Calculated properties

Calculations on HfRh₅In₄ (P4/mmm, #123) with r2SCAN yield a volume-specific absorption cross-section σ_abs/V of a small sphere in H₂O (400–700 nm) of 17 μm²/μm³ and a volume-specific absorption cross-section σ_abs/V of a small sphere in H₂O (700–1350 nm) of 6.9 μm²/μm³.

With r2SCAN, we obtain for SrGaSi (P-6m2) a volume-specific absorption cross-section σ_abs/V of a small sphere in H₂O (400–700 nm) of 12 μm²/μm³ and a volume-specific absorption cross-section σ_abs/V of a small sphere in H₂O (700–1350 nm) of 11 μm²/μm³.

Calculations on La₃YIr₈ (R3m, #160) with r2SCAN yield a volume-specific absorption cross-section σ_abs/V of a small sphere in H₂O (400–700 nm) of 13 μm²/μm³ and a volume-specific absorption cross-section σ_abs/V of a small sphere in H₂O (700–1350 nm) of 2.6 μm²/μm³.

Calculations on Sr₂MgZn₃Sn₄ (P-4m2, #115) with r2SCAN yield a volume-specific absorption cross-section σ_abs/V of a small sphere in H₂O (400–700 nm) of 10 μm²/μm³ and a volume-specific absorption cross-section σ_abs/V of a small sphere in H₂O (700–1350 nm) of 6.6 μm²/μm³.